## Sc2InAl2N5 (R-3m), neutral Al vacancy, 40-atom cell
DFT (PBE) results
remark: doubtful: the moment doesn't fit the electron count, so bands are partly filled on this k-mesh
total magnetic moment per cell: 1.428 μ_B
largest on-site spin moment: 0.236 μ_B

## monoclinic K₃ClI₂ (C2/m), neutral vacant iodine site, +2.4% biaxial strain in the (112̄0) plane of the ordered structure, 24-atom supercell
DFT-LDA results
remark: doubtful: the moment doesn't fit the electron count, so bands are partly filled on this k-mesh
total magnetic moment per cell: 0.778 μ_B
largest on-site spin moment: 0.146 μ_B

## monoclinic ordered Ge₀.₇₅Si₀.₂₅O₂ (C2), indium on the germanium site (site 2 of 2), 1 of 6 replaced
mBJ results
total magnetic moment per cell: 1 μ_B
largest on-site spin moment: 0.478 μ_B

## monoclinic BiSb₃Se₂Te₄ (Cm), neutral vacant antimony site (site 3 of 3), calculated in a cell of 30 atoms
r2SCANh results
total magnetic moment per cell: 1 μ_B
largest on-site spin moment: 0.073 μ_B

## tetragonal KInTe₂ (I4/mcm), neutral antisite potassium on the indium sublattice, calculated in a cell of 32 atoms
mBJ results
total magnetic moment per cell: 2 μ_B
largest on-site spin moment: 0.192 μ_B

## rhombohedral ordered MgSn₀.₅Si₀.₅O₃ (R3), indium on the silicon site, 1 of 4 replaced
DFT (PBE) results
total magnetic moment per cell: 1 μ_B
largest on-site spin moment: 0.070 μ_B

## trigonal InGa₅P₂As₄ (P3m1), neutral vacant gallium site (site 2 of 5), calculated in a cell of 36 atoms
DFT (PBE) results
remark: doubtful
total magnetic moment per cell: 0.000 μ_B
largest on-site spin moment: 0.000 μ_B

## W₆PS₅Se₆, isolated sheet, intermediate pair configuration
DFT (PBE) results
remark: doubtful: the moment doesn't fit the electron count, so bands are partly filled on this k-mesh
total magnetic moment per cell: 1.015 μ_B
largest on-site spin moment: 0.085 μ_B

## cubic Ba₂SnTiO₆ (Fm3̄m), tantalum on the tin site, 1 of 4 replaced
DFT-LDA results
remark: doubtful
total magnetic moment per cell: 0.332 μ_B
largest on-site spin moment: 0.081 μ_B

## pyrophanite (MnTiO₃) (R3̄), indium on the titanium site, 1 of 8 replaced
DFT (PBE) results
total magnetic moment per cell: 1 μ_B
largest on-site spin moment: 4.315 μ_B

## A-La₂O₃, nitrogen on the oxygen site (6-fold site), 1 of 18 replaced
PBE+D3 results
total magnetic moment per cell: 1 μ_B
largest on-site spin moment: 0.530 μ_B

## monoclinic ordered Ge₀.₇₅Si₀.₂₅ (C2/m), manganese on the silicon site, 1 of 12 replaced
r2SCAN+rVV10 results
remark: doubtful: the moment doesn't fit the electron count, so bands are partly filled on this k-mesh
total magnetic moment per cell: 3.508 μ_B
largest on-site spin moment: 3.581 μ_B

## rhombohedral CdBe₃SSe₃ (R3m), iodine on the sulfur site, 1 of 4 replaced
r2SCANh results
remark: doubtful
total magnetic moment per cell: 0.000 μ_B
largest on-site spin moment: 0.000 μ_B

## ScInGa2O6 (R3), Hg substituting for In, 1 in 4
DFT (PBEsol) results
total magnetic moment per cell: 1 μ_B
largest on-site spin moment: 0.153 μ_B

## cubic In₂Ge₂O₇, bismuth on the germanium site, 1 of 8 replaced
DFT (PBE) results
remark: doubtful: the moment doesn't fit the electron count, so bands are partly filled on this k-mesh
total magnetic moment per cell: 0.889 μ_B
largest on-site spin moment: 0.147 μ_B

## erniggliite (Tl₂As₂SnS₆), neutral vacant thallium site, calculated in a cell of 33 atoms
DFT (r2SCAN) results
total magnetic moment per cell: 1 μ_B
largest on-site spin moment: 0.060 μ_B

## rhombohedral ordered Sn₀.₂Si₀.₈C (R3m), neutral interstitial hydrogen, calculated in a cell of 30 atoms
DFT (PBE) results
remark: doubtful
total magnetic moment per cell: 0.491 μ_B
largest on-site spin moment: 0.033 μ_B

## β-Si₃N₄, neutral vacant nitrogen site (site 2 of 2), calculated in a cell of 28 atoms
DFT (PBE) results
remark: doubtful
total magnetic moment per cell: 0.439 μ_B
largest on-site spin moment: 0.062 μ_B

## trigonal Hf₂ZrS₅Se (P3m1), antimony on the selenium site, 1 of 4 replaced
r2SCAN+D3(BJ) results
remark: doubtful: the moment doesn't fit the electron count, so bands are partly filled on this k-mesh
total magnetic moment per cell: 0.556 μ_B
largest on-site spin moment: 0.137 μ_B

## tetragonal ordered ZnS₀.₅Se₀.₅ (P4̄m2), neutral antisite zinc on the sulfur sublattice, calculated in a cell of 32 atoms
DFT (PBE) results
remark: doubtful
total magnetic moment per cell: 2 μ_B

## Hf3TiO8 (C222), neutral Hf vacancy (site 2 of 2), 36-atom cell
WC results
total magnetic moment per cell: 4 μ_B
largest on-site spin moment: 0.723 μ_B

## SnGe (P3m1), In substituting for Sn (site 2 of 4), under +1% of biaxial strain in the (0001) plane, 6.25% In
DFT (PBEsol) results
remark: doubtful
total magnetic moment per cell: 0.128 μ_B
largest on-site spin moment: 0.009 μ_B

## monoclinic GeSi₂N₄ (P2₁/m), carbon on the nitrogen site (site 2 of 4), 6.25% C substitution
optB86b-vdW results
total magnetic moment per cell: 1 μ_B
largest on-site spin moment: 0.347 μ_B

## InTiF4 (P-43m), neutral In vacancy, 24-atom cell
DFT (PBEsol) results
total magnetic moment per cell: 3 μ_B
largest on-site spin moment: 0.473 μ_B

## Hf3Ge3N8 (Imm2), C substituting for N (next to 2 Ge and 2 Hf), 12.5% C
RPBE results
total magnetic moment per cell: 0.999 μ_B
largest on-site spin moment: 0.534 μ_B

## tetragonal ordered Hf₀.₅Zr₀.₅Ge₀.₅Sn₀.₅O₄ (I4̄), neutral interstitial hydrogen, calculated in a cell of 24 atoms
DFT (r2SCAN) results
total magnetic moment per cell: 1 μ_B
largest on-site spin moment: 0.554 μ_B

## hexagonal La₃AgSiS₇ (P6₃), phosphorus on the sulfur site (site 1 of 3), 7.14% P substitution
DFT (PBEsol) results
total magnetic moment per cell: 1 μ_B
largest on-site spin moment: 0.506 μ_B

## hexagonal ordered W₀.₂₅Mo₀.₇₅Te₂ (P6̄m2), neutral vacant tellurium site (site 4 of 4), calculated in a cell of 36 atoms
rev-vdW-DF2 results
total magnetic moment per cell: 1.978 μ_B
largest on-site spin moment: 0.579 μ_B

## monoclinic ordered Zr₀.₂₅Ti₀.₇₅O₂ (Cm), neutral vacant titanium site (site 3 of 3), calculated in a cell of 36 atoms
DFT (r2SCAN) results
total magnetic moment per cell: 4 μ_B
largest on-site spin moment: 0.610 μ_B

## monoclinic La₅YO₉ (Cm), nitrogen on the oxygen site (site 1 of 9), 1 of 18 replaced
DFT (r2SCAN) results
total magnetic moment per cell: 1 μ_B
largest on-site spin moment: 0.680 μ_B

## triclinic MgCd₃Zn₂S₆ (P1), neutral vacant cadmium site (site 3 of 3), calculated in a cell of 24 atoms
PBE+D3(BJ) results
remark: doubtful: the moment doesn't fit the electron count, so bands are partly filled on this k-mesh
total magnetic moment per cell: 1.866 μ_B
largest on-site spin moment: 0.409 μ_B

## zinc-blende GeC, phosphorus on the carbon site, 6.25% P substitution
DFT (PBEsol) results
remark: doubtful
total magnetic moment per cell: 0.109 μ_B
largest on-site spin moment: 0.002 μ_B